An O atom (bonded to 2 In and 1 Zn; 3.50 Å from the defect) at an O vacancy (charge 0; the missing O was bonded to 2 In and 1 Ga; nearest metals Ga at 1.2 Å, In at 1.8 Å, In at 2.6 Å, Ga at 3.3 Å and Zn at 3.6 Å) in low-density amorphous InGaZnO$_{4}$ (5.53 g/cm³) was studied in r2SCAN (remark: not checked against measurements; a learned potential made the glass; with the core hole its sign may differ), where its O 1s binding energy shift in the initial-state approximation, relative to the O mean in the pristine film equals -0.84 eV and its initial-state ΔBE(O 1s) vs. the same atom without the defect equals -0.27 eV.